(101) face of α-cristobalite (SiO2) bearing 4.9 single silanols (≡Si–OH) per square nanometre, reaction O-P(NMe2)2* + H2O → O-P(NMe2)(OH)* + HNMe2 (co-reactant's ligand exchange; following O-H* + P(NMe2)3 → O-P(NMe2)2* + HNMe2; the grafted P is bonded to one O of the surface), slab area 1.63 nm² per cell; RPBE//r2SCAN+rVV10 (remark: r2SCAN+rVV10 missed its lab check on barriers; a higher saddle may lie on the way; a lower path may exist); Ea (from the adsorbed state): 1.40 eV; ΔE‡ relative to separated reactants: 1.01 eV; reverse barrier from the adsorbed products: 1.90 eV
β-Si3N4(0001) slab capped with 6.0 NH2/nm² and 6.0 NH/nm², etch step (*N)2(*NH)GeF + HCl(g) → (*N)2GeClF···*NH2 (HCl adding across the Ge-N back bond (to *NH); Ge in place of the reacting Si atom), supercell cross-section 1.50 nm²; HSE06-D3(BJ)//r2SCAN+rVV10 (remark: r2SCAN+rVV10 missed its lab check on barriers; a higher saddle may lie on the way; a proton is already shared or passed in the adsorbed state); energy barrier from the adsorbed reactants to the transition state: 1.36 eV
H-covered Si(111), reaction GeH3SiH3(g) + H* → GeH3* + SiH4(g) (exchange with a surface group; the molecule's Ge atom gives one of its own H atoms to the leaving group, and takes the surface's) at a surface Si atom, 1.15 nm² cell; r2SCAN+rVV10 (remark: not checked against measurements); Ea (from the adsorbed state): 1.46 eV; ΔE‡ relative to separated reactants: 1.25 eV; reverse barrier from the adsorbed products: 1.71 eV; maximum rise in energy from any state to a later one on the full reaction and desorption profile: 1.46 eV
hydroxylated monoclinic HfO2(-111), with 2.3 terminal OH and 2.3 bridging OH per nm², reaction O-AlMe2* + H2O → O-AlMe(OH)* + CH4 (co-reactant's ligand exchange; following O-H* + AlMe3 → O-AlMe2* + CH4; the grafted Al is bonded to one O and one OH of the surface), 1.31 nm² cell; r2SCAN+rVV10 (remark: this method missed its lab check on barriers; a higher saddle may lie on the way; the barrier may be largely the molecule's release from another site); Ea (from the adsorbed state): 0.99 eV; ΔE‡ relative to separated reactants: -0.46 eV; reverse barrier from the adsorbed products: 2.18 eV
hydroxylated α-Al2O3(0001), with 15.3 bridging OH per nm², reaction O-SiHCl2* + H2O → O-SiHCl(OH)* + HCl (co-reactant's ligand exchange; following O-H* + SiHCl3 → O-SiHCl2* + HCl; the grafted Si is bonded to one O of the surface), slab area 1.37 nm² per cell; r2SCAN+rVV10 (remark: this method missed its lab check on barriers); Ea (from the adsorbed state): 0.54 eV; ΔE‡ relative to separated reactants: -0.16 eV; activation energy of the back reaction from an intermediate: 0.60 eV; maximum rise in energy from any state to a later one on the full reaction and desorption profile: 0.59 eV
H-terminated Ge(111) (one H per surface Ge atom), etch step (*Ge)Si(OH)3 + HF(g) → *GeH + SiF(OH)3(g) (HF breaking the last Si-Ge back bond), supercell cross-section 1.25 nm²; HSE06-D3(BJ)//r2SCAN+rVV10 (remark: r2SCAN+rVV10 missed its lab check on barriers); energy barrier from the adsorbed reactants to the transition state: 1.70 eV; E(TS) − E(separated reactants): 1.21 eV; reverse barrier from the adsorbed products: 2.41 eV